Crystal & Space group & Theory & max. long-lived d moment (PM state) [μB] & Maximum short-time (τ = 0) d-shell moment [μB] & Ratio of the quasiparticle effective mass to the band mass \\
\hline
Cr8Co & I4/mmm & PBEsol+DMFT & 0.768 & 1.961 & 1.601 \\
RhPt4 & I4/m & PBEsol+DMFT & 0.285 & 1.310 & 1.096 \\